amorphous titanium zirconium tantalum oxide (Ti0.58Zr0.26Ta0.16O2.08) / r²SCAN with HSE06's shift (remark: a learned potential made the glass) / calculated optical band gap (Tauc) 4.134 eV / refractive index (633 nm) 2.293
amorphous tantalum silicon oxide (Ta0.56Si0.44O2.28) / r²SCAN with HSE06's shift (remark: a learned potential made the glass) / calculated optical band gap (Tauc) 5.009 eV / refractive index (633 nm) 1.785
amorphous barium zirconium lanthanum oxide (Ba0.37Zr0.32La0.31O1.475) / r²SCAN with HSE06's shift (remark: a learned potential made the glass) / calculated optical band gap (Tauc) 4.981 eV / refractive index (633 nm) 2.002
amorphous Se-Sb-Si (15 at.% Sb and 15 at.% Si, balance Se) / r²SCAN with HSE06's shift (remark: a learned potential made the glass; this method failed a lab check: Tauc gap, between like materials) / calculated optical band gap (Tauc) 1.788 eV
amorphous Si64Al31Mg5 oxide / r²SCAN with HSE06's shift (remark: a learned potential made the glass) / calculated optical band gap (Tauc) 6.450 eV / refractive index (633 nm) 1.524
amorphous Si92B8 oxynitride with 7% N / r²SCAN with HSE06's shift (remark: a learned potential made the glass) / calculated optical band gap (Tauc) 7.367 eV / refractive index (633 nm) 1.488
amorphous B18.1Ca15.8Al13.8O29.3N23 / r²SCAN with HSE06's shift (remark: a learned potential made the glass) / calculated optical band gap (Tauc) 4.731 eV / refractive index (633 nm) 1.799
amorphous hafnium silicon lanthanum oxide (Hf0.54Si0.29La0.17O1.915) / r²SCAN with HSE06's shift (remark: a learned potential made the glass) / calculated optical band gap (Tauc) 5.866 eV / refractive index (633 nm) 1.913